Ga3AsSb2 [P-4m2] | DFT (r2SCAN) | mean atomic volume 26.7 A^3/atom
Cu3TaS2Te2 [Cmm2], under 6 GPa | DFT (PBEsol) | mean atomic volume 20.1 A^3/atom